- bare a-InGaZnO₄, Hf atom (bonded to 4 N, and to 2 O of the surface) of intact adsorbed Hf(NMe2)4, adsorption density 0.86 nm⁻²: r²SCAN ΔSCF on r²SCAN+rVV10 geometries (remark: its lab check passed, but had no case like this; one small patch, and a learned potential made the glass; partly dissociated, with a bond stretched by over 18%; its calibration, in a metal, may not carry over; less sure for a transition metal in a compound) Hf 4f7/2 binding energy (referenced to the vacuum level of the adsorbate-free surface, calibrated to one measured line) 22.31 eV
- amorphous HfO₂ bearing 6.7 OH groups per square nanometer, surface Hf atom (bonded to 5 O, and to O of the adsorbate; 2.4 Å below the adsorbate-free surface's top heavy atom) beside intact adsorbed CF3COOH, adsorption density 0.84 nm⁻²: r²SCAN ΔSCF on r²SCAN+rVV10 geometries (remark: its lab check passed, but had no case like this; one small patch, and a learned potential made the glass; its calibration, in a metal, may not carry over; at best metastable, as a reacted form is lower; a bond of the surface opens; less sure for a transition metal in a compound) Hf 4f7/2 binding energy (referenced to the vacuum level of the adsorbate-free surface, calibrated to one measured line) 20.81 eV
- pristine GaN(101̄0), Hf atom (in C6H18HfN3; bonded to 3 N, and to 2 N of the surface) of the adsorbed product of the step Hf(NMe2)4 → Hf(NMe2)3* + NMe2*, adsorption density 1.01 nm⁻²: PBEsol ΔSCF on r²SCAN+rVV10 geometries (remark: its lab check passed, but had no case like this; its calibration, in a metal, may not carry over; the product may have lower forms; less sure for a transition metal in a compound) Hf 4f7/2 binding energy (referenced to the vacuum level of the adsorbate-free surface, calibrated to one measured line) 20.97 eV
- SiO₂(101) (α-cristobalite, single SiOH: 4.9 nm⁻²), Hf atom (in C7H10HfN; bonded to N and 6 C, and to 2 O of the surface) of the adsorbed product of the step O-Hf(C5H5)(NMe2)2* → O-Hf(C5H5)(NMeCH2)* + HNMe2 (earlier: HfCp(NMe2)3 binds at O-H and loses NMe2 as HNMe2), adsorption density 0.61 nm⁻²: PBEsol ΔSCF on r²SCAN+rVV10 geometries (remark: its lab check passed, but had no case like this; its calibration, in a metal, may not carry over; the product may have lower forms; less sure for a transition metal in a compound) Hf 4f7/2 binding energy (referenced to the vacuum level of the adsorbate-free surface, calibrated to one measured line) 20.82 eV
- bare (0001)-oriented ruthenium surface, Hf atom (bonded to 4 I, and to 3 Ru of the surface) of intact adsorbed HfI4, adsorption density 0.99 nm⁻²: r²SCAN ΔSCF on r²SCAN+rVV10 geometries (remark: its lab check passed, but had no case like this; partly dissociated, with a bond stretched by over 18%; its calibration, in a metal, may not carry over; less sure for a transition metal in a compound) Hf 4f7/2 BE (vs. E_F, one-point calibration to experiment) 15.11 eV
- clean Si(100)-p(2×2) with buckled dimers, Hf atom (in C9H17HfN2; bonded to 2 N and 5 C, and to 2 Si of the surface) of the adsorbed product of the step HfCp(NMe2)3 → Hf(C5H5)(NMe2)2* + NMe2*, adsorption density 0.85 nm⁻²: r²SCAN ΔSCF on r²SCAN+rVV10 geometries (remark: its lab check passed, but had no case like this; its calibration, in a metal, may not carry over; the product may have lower forms; less sure, as electrons probably drifted into a level that the hole pulls down; less sure for a transition metal in a compound) Hf 4f7/2 binding energy (referenced to the vacuum level of the adsorbate-free surface, calibrated to one measured line) 21.06 eV
- hydroxylated rutile SnO2(110), with 4.7 terminal OH and 4.7 bridging OH per nm², Hf atom (in Cl3Hf; bonded to 3 Cl, and to 2 O of the surface) of the adsorbed product of the step O-H* + HfCl4 → O-HfCl3* + HCl, adsorption density 0.78 nm⁻²: HSE06 ΔSCF on r²SCAN+rVV10 geometries (remark: its lab check passed, but had no case like this; its calibration, in a metal, may not carry over; the product may have lower forms; less sure for a transition metal in a compound) Hf 4f7/2 binding energy (referenced to the vacuum level of the adsorbate-free surface, calibrated to one measured line) 22.01 eV
- pristine MgO(100), Hf atom (bonded to 4 N, and to O of the surface) of intact adsorbed Hf(NMe2)4, adsorption density 0.71 nm⁻²: HSE06 ΔSCF on r²SCAN+rVV10 geometries (remark: its lab check passed, but had no case like this; its calibration, in a metal, may not carry over; less sure for a transition metal in a compound) Hf 4f7/2 binding energy (referenced to the vacuum level of the adsorbate-free surface, calibrated to one measured line) 20.05 eV
- Mo(110) surface with a 1/2 ML (2×1) oxygen overlayer in threefold sites, Hf atom (bonded to 4 F, and to 2 O of the surface) of intact adsorbed HfF4, adsorption density 0.89 nm⁻²: RPBE ΔSCF on r²SCAN+rVV10 geometries (remark: its lab check passed, but had no case like this; its calibration, in a metal, may not carry over; less sure for a transition metal in a compound) Hf 4f7/2 BE (vs. E_F, one-point calibration to experiment) 16.87 eV
- clean monoclinic ZrO₂(1̄11) slab, Hf atom (in C9H24HfN3; bonded to 3 N, and to 3 O of the surface) of the adsorbed product of the step Hf(NEtMe)4 → Hf(NEtMe)3* + NEtMe*, adsorption density 0.75 nm⁻²: HSE06 ΔSCF on r²SCAN+rVV10 geometries (remark: its lab check passed, but had no case like this; its calibration, in a metal, may not carry over; the product may have lower forms; less sure for a transition metal in a compound) Hf 4f7/2 binding energy (referenced to the vacuum level of the adsorbate-free surface, calibrated to one measured line) 21.17 eV
- bare (111)-oriented iridium surface, Hf atom (bonded to 3 N and 5 C) of intact adsorbed HfCp(NMe2)3, adsorption density 0.98 nm⁻²: RPBE ΔSCF on r²SCAN+rVV10 geometries (remark: its lab check passed, but had no case like this; its calibration, in a metal, may not carry over; less sure for a transition metal in a compound) Hf 4f7/2 BE (vs. E_F, one-point calibration to experiment) 15.83 eV
- Si₃N₄(0001) (β phase, NH₂: 6.0 nm⁻², NH: 6.0 nm⁻²), Hf atom (in C3H9HfO3; bonded to 3 O, and to 4 N of the surface) of the adsorbed product of the step N-H* + Hf(OMe)4 → N-Hf(OMe)3* + MeOH, adsorption density 0.67 nm⁻²: r²SCAN ΔSCF on r²SCAN+rVV10 geometries (remark: its lab check passed, but had no case like this; its calibration, in a metal, may not carry over; the product may have lower forms; less sure for a transition metal in a compound) Hf 4f7/2 binding energy (referenced to the vacuum level of the adsorbate-free surface, calibrated to one measured line) 19.53 eV
- AlN(10-10), with one F on each top Al and one H on each top N, Hf atom (bonded to 4 Cl, and to 2 F of the surface) of intact adsorbed HfCl4, adsorption density 1.08 nm⁻²: r²SCAN ΔSCF on r²SCAN+rVV10 geometries (remark: its lab check passed, but had no case like this; its calibration, in a metal, may not carry over; less sure for a transition metal in a compound) Hf 4f7/2 binding energy (referenced to the vacuum level of the adsorbate-free surface, calibrated to one measured line) 23.10 eV
- pristine InP(110), Hf atom (in Cl3Hf; bonded to 3 Cl, and to P of the surface) of the adsorbed product of the step HfCl4 → HfCl3* + Cl*, adsorption density 0.68 nm⁻²: PBEsol ΔSCF on r²SCAN+rVV10 geometries (remark: its lab check passed, but had no case like this; its calibration, in a metal, may not carry over; the product may have lower forms; less sure, as electrons probably drifted into a level that the hole pulls down; less sure for a transition metal in a compound) Hf 4f7/2 binding energy (referenced to the vacuum level of the adsorbate-free surface, calibrated to one measured line) 21.71 eV
- clean (0001)-oriented α-Al₂O₃ surface, Hf atom (in Cl3Hf; bonded to 3 Cl, and to 3 O of the surface) of the adsorbed product of the step HfCl4 → HfCl3* + Cl*, adsorption density 0.73 nm⁻²: HSE06 ΔSCF on r²SCAN+rVV10 geometries (remark: its lab check passed, but had no case like this; its calibration, in a metal, may not carry over; the product may have lower forms; less sure for a transition metal in a compound) Hf 4f7/2 binding energy (referenced to the vacuum level of the adsorbate-free surface, calibrated to one measured line) 22.42 eV
- pristine TiN(100), Hf atom (bonded to 4 F, and to N of the surface) of intact adsorbed HfF4, adsorption density 0.86 nm⁻²: r²SCAN ΔSCF on r²SCAN+rVV10 geometries (remark: its lab check passed, but had no case like this; its calibration, in a metal, may not carry over; less sure for a transition metal in a compound) Hf 4f7/2 BE (vs. E_F, one-point calibration to experiment) 16.56 eV